DFT results

Q: What does one-shot HSE06 on r2SCAN+rVV10 orbitals and geometries give for a free-standing ZrO₂ slab (parent phase: polar orthorhombic Pca21, orientation: (001), cation layers: 4) (polar axis c, with 2 H2O taken up on each face per 27 Å² cell, faces named by its polarization as cut) (remark: not checked against measurements; the film left that phase as it relaxed, and what it became depends on the search; sensitive to the arrangement of H; the k-mesh can miss a band edge)?
A: The IP of the P+ surface is 5.97 eV, the IP (P⁻ surface) is 5.99 eV, the E_vac − E_CBM at the positive polar face is 0.57 eV, the electron affinity (negative polarization face) is 0.59 eV and the calculated electronic band gap (counting any surface states) is 5.40 eV.

Task: estimate the r2SCAN with semicore states result for an In atom (bonded to 5 O at 2.07 to 2.23 Å) (the higher in coupling of 2 such) in amorphous In-Ga-Zn-O (In:Ga:Zn = 3:1:2) (defect-free, quenched sample 2) (remark: such values missed their lab check, which had only other elements; a learned potential made the glass).
Answer: ¹¹⁵In quadrupolar coupling constant C_Q 349 MHz

Task: estimate the rev-vdW-DF2 result for CH₃O adlayer on Si-terminated NbSi₂(101̄2) (1.53 nm² cell) (remark: the surface itself rearranges).
Answer: Φ at 11.7 adsorbates per nm² 2.48 eV and q_Bader per adsorbate (average, 11.7 nm⁻²) -0.83 e

Task: estimate the LC-ωPBE-D3(BJ)/SMD//B3LYP-D4 result for the aqueous oxidation of the Si-Sn bond of SiH3-SnH3 (a cluster model of SiGeSn) by HO2⁻ (3 further explicit waters, etchant at 1 mol/L, multistep oxidation) (remark: this method missed its lab check).
Answer: free energy of activation ΔG_act (25 °C, max. rise from reactants or any prior minimum) 66.4 kJ mol⁻¹ and per-bond log10 TST rate (rate in s⁻¹) for 1 M etchant at T = 25 °C 1.2

Task: estimate the HSE06 (relaxed in HSE06) result for the O-site Cl dopant in a-In₂O₃ (at an O site originally bonded to In at 2.12 Å, In at 2.15 Å, In at 2.17 Å, In at 2.47 Å) (remark: a learned potential made the glass; not checked against measurements; one site in one model).
Answer: O vacancy filling energy relative to ½Cl₂ (q = 0 empty, q = +1 filled, E_F at the CBM, negative if exothermic) -2.04 eV and O vacancy filling energy relative to ½Cl₂ (q = +2 empty, q = +1 filled, E_F at the CBM, negative if exothermic) -1.31 eV

Q: What does transition-state theory on RPBE//r2SCAN+rVV10 give for the etch step *Al + *NH2 + HF(g) + H2O(g) → *Al-F + H2O(g) + NH3(g) (HF turning NH2 into NH3, with H2O as the proton's relay) on NH₂/H-terminated AlN(101̄0) (one NH₂ per surface Al, one H per surface N) (0.93 nm² cell) (remark: not checked against measurements)?
A: The log10 of the rate constant of crossing the barrier in s⁻¹ (from an intermediate, 25 °C) is 3.6, the log10 of the rate constant of crossing the barrier in s⁻¹ (from an intermediate, 250 °C) is 7.5 and the log10 of the rate constant of crossing the barrier in s⁻¹ (from an intermediate, 600 °C) is 9.7.

Q: What does PBE0-D3(BJ)//ωB97X-D3(BJ) give for the reactant complex of the gas-phase protolysis Ir(Me-amd)(CO)2 + N2H4 → Ir(NH2NH)(CO)2 + HMe-amd (singlet; HMe-amd: N,N'-dimethylacetamidine, Me-amd: N,N'-dimethylacetamidinate) (remark: not checked against measurements)?
A: The H − H(separated reactants) at 298 K is -24.7 kJ mol⁻¹.

Q: What does PBE0-D3(BJ)/SMD//B3LYP-D4 give for the aqueous cleavage of the Ge-O bond of GeCl(OH)2-OGeH3 (a cluster model of GeO2) by HF2⁻ (3 further explicit waters, etchant at 1 mol/L, associative path) (remark: this method missed its lab check)?
A: The free energy of activation ΔG_act (25 °C, max. rise from reactants or any prior minimum) is 31.4 kJ mol⁻¹ and the per-bond log10 TST rate (rate in s⁻¹) for 1 M etchant at T = 25 °C is 7.3.

Q: What does scalar-relativistic LDA give for an isolated pair of neutral Ge and Rb atoms (lowest electronic state found, head-on collision, by centre-of-mass energy) (remark: not checked against measurements)?
A: The apsis of the collision at 1000 eV is 0.611 Å and the apsis of the collision at 3000 eV is 0.426 Å.

Q: What does transition-state theory on HSE06-D3(BJ)//r2SCAN+rVV10 give for the reaction [CHO2]* + MoO2Cl2 → Cl* + [CHO2]MoO2Cl at a full inhibitor layer of HCOOH (bound by HCOOH + OH* → CHO2* + H2O; 4.1 per nm²), less one molecule per cell, on a-SiO₂ with a surface OH coverage of 4.1 per nm² (1.45 nm² cell, gas at 10 Pa) (remark: not checked against measurements; one patch of a glass that a learned potential made; the slab has a lower form; with estimated vibrations)?
A: The lg(r_net / s⁻¹) per site, competing pathways excluded, T = 250 °C is -8.2, the lg(r_net / s⁻¹) per site, competing pathways excluded, T = 400 °C is -6.5 and the lg(r_net / s⁻¹) per site, competing pathways excluded, T = 550 °C is -5.5.

Task: estimate the LAK on r2SCAN geometries result for an O atom (bonded to 1 In and 3 Zn; 3.12 Å from the defect) at an O vacancy (charge 0; the missing O was bonded to 1 In, 1 Ga and 2 Zn; nearest metals In at 1.5 Å, Ga at 1.8 Å, Zn at 1.8 Å, Zn at 2.8 Å and Ga at 3.7 Å) in amorphous In-Ga-Zn-O (In:Ga:Zn = 2:1:1) (remark: such values missed their lab check; a learned potential made the glass).
Answer: ¹⁷O C_Q 1.80 MHz

Task: estimate the ωB97M-V//ωB97X-D3(BJ) result for an intermediate in the gas-phase ligand metathesis BBr₃ + AlCl₃ → BBr₂Cl + AlBrCl₂ (singlet, with both the old and the new bonds) (remark: not checked against measurements).
Answer: H − H(separated reactants) at 298 K -33.6 kJ mol⁻¹